{"compound": "(0001)-oriented α-Al2O3 with a hydroxylated surface, 15.3 bridge-bonded OH per nm²", "system": "reaction O-H* + GaMe3 → O-GaMe2* + CH4 (first ligand exchange), 1.37 nm² surface cell", "method": "RPBE//r2SCAN+rVV10", "remark": "r2SCAN+rVV10 missed its lab check on barriers", "activation barrier (from the adsorbed state) [eV]": 1.21, "transition-state energy (relative to the separated reactants) [eV]": 1.32, "reverse barrier (from the adsorbed products) [eV]": 1.54, "overall barrier (largest rise from any state to a later one, desorption included) [eV]": 1.32}
{"compound": "pristine (100) surface of TiN", "system": "reaction MoF6 → MoF6* (between the inhibitors) at a full inhibitor layer of aniline (bound by aniline → C6H6N* + ½ H2; 4.5 per nm²), 1.78 nm² supercell", "method": "r2SCAN+rVV10", "remark": "not checked against measurements; the adsorbed precursor is ionized, so this holds only at about one per cell; the top may be a constrained point on the way into the layer", "activation barrier (from the adsorbed state) [eV]": 1.43}
{"compound": "amorphous HfO2 surface bearing 6.7 OH groups per nm²", "system": "reaction Ru(EtCp)2 → Ru(EtCp)* + EtCp* (Ru(EtCp)2 = bis(ethylcyclopentadienyl)ruthenium), 1.19 nm² supercell", "method": "HSE06-D3(BJ)//r2SCAN+rVV10", "remark": "r2SCAN+rVV10 missed its lab check on barriers; crowded by its periodic images; one patch of a glass that a learned potential made; the saddle may be that of another motion", "activation barrier (from the adsorbed state) [eV]": 3.33}
{"compound": "β-Si3N4(0001) with a mixed termination of 6.0 NH2 nm⁻² and 6.0 NH nm⁻²", "system": "etch step (*N)2(*NH)GeF + HF(g) + H2O(g) → (*N)2GeF2···*NH2 + H2O(g) (HF adding across the Ge-N back bond (to *NH), with H2O as the proton's relay; Ge in place of the reacting Si atom), 1.50 nm² surface cell", "method": "HSE06-D3(BJ)//r2SCAN+rVV10 with a CCSD(T) cluster correction", "remark": "r2SCAN+rVV10 missed its lab check on barriers", "activation barrier (from the adsorbed state) [eV]": 1.38, "transition-state energy (relative to the separated reactants) [eV]": 0.29, "reverse barrier (from the adsorbed products) [eV]": 0.74, "overall barrier (largest rise from any state to a later one, desorption included) [eV]": 1.38}
{"compound": "H/Si(001)-(2×1), H-covered everywhere but the reaction site", "system": "reaction Br* + H* → HBr(g) (recombinative desorption) at the two atoms of one dimer (Si-Br and Si-H), 2.36 nm² surface cell", "method": "RPBE//r2SCAN+rVV10", "remark": "r2SCAN+rVV10 missed its lab check on barriers; a lower path may exist", "activation barrier [eV]": 2.68, "reverse barrier (from the adsorbed products) [eV]": 0.16, "overall barrier (largest rise from any state to a later one, desorption included) [eV]": 2.68}
{"compound": "bare Mo(110)", "system": "reaction HBpin → C6H12BO2* + H* (by C-H scission; HBpin = pinacolborane), 1.12 nm² cell", "method": "r2SCAN+rVV10", "remark": "this method missed its lab check on barriers", "activation barrier (from the adsorbed state) [eV]": 0.70, "transition-state energy (relative to the separated reactants) [eV]": -1.42}
{"compound": "otherwise H-covered Si(001)-2×1", "system": "reaction SiH3Cl(g) → SiH3* + Cl* (dissociative adsorption; SiH3 goes to the Ge atom and Cl to the Si atom) at the two atoms of one dimer (bare Si and bare Ge), 2.36 nm² cell", "method": "ωB97M-V//r2SCAN+rVV10 with a CCSD(T) cluster correction", "remark": "r2SCAN+rVV10 missed its lab check on barriers", "activation barrier (from the adsorbed state) [eV]": 0.29, "transition-state energy (relative to the separated reactants) [eV]": -0.17, "reverse barrier [eV]": 2.09, "overall barrier (largest rise from any state to a later one) [eV]": 0.29}
{"compound": "clean Ru(0001)", "system": "reaction RuO4 → RuO3* + O* at a full inhibitor layer of acetic acid (bound by AcOH → C2H3O2* + ½ H2; 7.6 per nm²), less one molecule per cell,, 1.57 nm² supercell", "method": "rev-vdW-DF2//r2SCAN+rVV10", "remark": "not checked against measurements; its electronic state is in doubt", "activation barrier (from the adsorbed state) [eV]": 0.70}
{"compound": "bare C54-TiSi2(001)", "system": "reaction HfCpCl3 → HfCl3* + C5H5* (HfCpCl3 = trichloro(cyclopentadienyl)hafnium), 1.57 nm² cell", "method": "rev-vdW-DF2//r2SCAN+rVV10", "remark": "r2SCAN+rVV10 missed its lab check on barriers; a higher saddle may lie on the way; includes a rearrangement of the surface; other bonds change too; the slab has a lower form", "activation barrier (from the adsorbed state) [eV]": 0.34}
{"compound": "amorphous SiO2 surface bearing 4.1 OH groups per nm²", "system": "reaction O-H* + APTES → O-Si(OEt)2(C3H8N)* + EtOH (APTES = (3-aminopropyl)triethoxysilane), 1.45 nm² supercell", "method": "HSE06-D3(BJ)//r2SCAN+rVV10", "remark": "r2SCAN+rVV10 missed its lab check on barriers; a lower path may exist; one patch of a glass that a learned potential made; the slab has a lower form", "activation barrier (from the adsorbed state) [eV]": 1.19, "transition-state energy (relative to the separated reactants) [eV]": -0.62}
{"compound": "clean As-terminated Si(001)-(2×1)", "system": "reaction Sb (adatom) + As (top layer) → Sb (top layer) + As (adatom) (an adatom's exchange into the top layer), 2.36 nm² surface cell", "method": "HSE06-D3(BJ)//r2SCAN+rVV10", "remark": "not checked against measurements; a lower path may exist; its electronic state is in doubt", "activation barrier [eV]": 1.61, "reverse barrier [eV]": 0.32}
{"compound": "amorphous WO3 slab with a surface OH density of 4.1 per nm², modeling the native oxide on tungsten", "system": "reaction C2H3O2* + H* → AcOH at a full inhibitor layer of acetic acid (bound by AcOH + OH* → C2H3O2* + H2O; 3.4 per nm²), 1.46 nm² supercell", "method": "HSE06-D3(BJ)//r2SCAN+rVV10", "remark": "r2SCAN+rVV10 missed its lab check on layers' densities and losses; a higher saddle may lie on the way; one patch of a glass that a learned potential made", "activation barrier [eV]": 0.86}